Calculated properties

Q: What does r2SCAN give for vacancy-mediated magnesium diffusion in Hf (hafnium) in P6$_{3}$/mmc (on the Hf sublattice, in a pair with one Hf vacancy)?
A: The local magnetic moment on Mg in the transition state is 0.01 μB, the transition-state relaxation volume is -10.5 Å³ and the shortest Mg-Hf interatomic distance at the saddle point is 2.98 Å.